At the PBEsol+D3(BJ) level, arsenic monosulfide [No. 216] (remark: doubtful: it includes the strain energy of another functional's geometry) shows an energy difference ΔE with respect to the C2/c phase of 541.8 meV atom⁻¹.